Within r2SCAN+rVV10, SiC3H9Cl (P21/m) is found to have an electron band mass of 0.55 mₑ.
CaRuVO6 (P-31c) was studied in DFT (r2SCAN), where its electron band mass equals 7.70 mₑ.
Within DFT (r2SCAN), CsHSeO3 (P-1) is found to have an electron band mass of 1.80 mₑ.
Within DFT (r2SCAN), PmZn3P3 (P63/mmc) is found to have an electron band mass of 0.47 mₑ.
Rb2Y2PtO6 (C2/m) was studied in DFT (r2SCAN), where its electron band mass equals 6.10 mₑ.
Cs2AgBiI6 double perovskite was studied in r2SCAN+rVV10, where its electron band mass equals 0.22 mₑ.
Within DFT (r2SCAN), Sr2AtO6H (P1) is found to have an electron band mass of 0.85 mₑ.
Within DFT (r2SCAN), Rb3YF7 (Cm) is found to have an electron band mass of 8.40 mₑ.